Simulation summary

TaNbCS2, two-dimensional structure by MACE-MPA-0 (machine-learned potential) → mixing enthalpy ΔH_mix with respect to Nb2CS2 and Ta2CS2 in the same 2D structure -5.658 meV per atom